Formula & Space group & Functional & Result \\
\hline
orthorhombic Br4 Cu2 K1 Tl1 & I222 & r2SCAN+rVV10 & d$_{NN}$(Cu–Br) 2.26 angstrom; d$_{NN}$(K–Br) 3.26 angstrom; d$_{NN}$(Tl–Br) 3.30 angstrom \\
orthorhombic Al1 Ba1 Si2 & Pnma & r²SCAN & distance between nearest silicon atoms 2.41 angstrom; d$_{NN}$(Al–Si) 2.47 angstrom; d$_{NN}$(Ba–Si) 3.35 angstrom \\
tetragonal Al1 Ni12 Zn3 & P4/mmm & r²SCAN & d$_{NN}$(Ni–Al) 2.49 angstrom; distance between nearest nickel atoms 2.49 angstrom; d$_{NN}$(Ni–Zn) 2.50 angstrom \\
NaGaHfCl6 & P-31c & r2SCAN+rVV10 & d$_{NN}$(Hf–Cl) 2.46 angstrom; d$_{NN}$(Na–Cl) 2.75 angstrom; d$_{NN}$(Ga–Cl) 2.97 angstrom \\
cubic C6 Mn21 Nb2 & Fm-3m & r²SCAN & d$_{NN}$(Mn–C) 2.08 angstrom; distance between nearest manganese atoms 2.44 angstrom; d$_{NN}$(Nb–Mn) 2.54 angstrom \\
monoclinic In3 Mg4 Pt2 & C2/m & r²SCAN & d$_{NN}$(Mg–Pt) 2.67 angstrom; d$_{NN}$(Pt–In) 2.79 angstrom \\
orthorhombic Al2 Au3 La1 & Cmcm & r²SCAN & d$_{NN}$(Au–Al) 2.51 angstrom; d$_{NN}$(La–Au) 3.22 angstrom \\
cubic Ir1 Pd1 Sc1 Zn1 & F-43m & r²SCAN & d$_{NN}$(Ir–Zn) 2.71 angstrom; d$_{NN}$(Pd–Zn) 2.71 angstrom; d$_{NN}$(Sc–Ir) 2.71 angstrom \\
ScZrCu2Sn2 & P3m1 & r²SCAN & d$_{NN}$(Cu–Sn) 2.61 angstrom; d$_{NN}$(Zr–Cu) 2.79 angstrom; d$_{NN}$(Sc–Cu) 2.81 angstrom \\
trigonal Ge1 I2 La2 & P-3m1 & r2SCAN+rVV10 & d$_{NN}$(La–Ge) 3.08 angstrom; d$_{NN}$(La–I) 3.30 angstrom \\
triclinic Bi3 La1 Ni4 O12 & P1 & r2SCAN+U & d$_{NN}$(Ni–O) 2.00 angstrom; d$_{NN}$(Bi–O) 2.09 angstrom; d$_{NN}$(La–O) 2.28 angstrom \\
tetragonal Ba$_2$Cu$_3$CmO$_6$ & P4/mmm & r2SCAN+U & d$_{NN}$(Cu–O) 1.81 angstrom; closest curium–oxygen separation 2.47 angstrom; d$_{NN}$(Ba–O) 2.79 angstrom \\
Nb2WO7F & Cmmm & r2SCAN+U & d$_{NN}$(W–O) 1.91 angstrom; d$_{NN}$(Nb–O) 1.92 angstrom; d$_{NN}$(Nb–F) 2.08 angstrom \\
tetragonal Au2 Hf1 Mg1 & P4/mmm & r²SCAN & d$_{NN}$(Mg–Au) 2.86 angstrom; d$_{NN}$(Hf–Au) 2.92 angstrom \\
monoclinic ordered Rb$_{0.2}$K$_{0.8}$Cl & C2/m & r2SCAN+rVV10 & d$_{NN}$(K–Cl) 3.10 angstrom; d$_{NN}$(Rb–Cl) 3.21 angstrom \\
tetragonal Al8 Ho1 Mn4 & I4/mmm & r²SCAN & distance between nearest manganese atoms 2.54 angstrom; d$_{NN}$(Mn–Al) 2.57 angstrom; d$_{NN}$(Ho–Al) 3.03 angstrom \\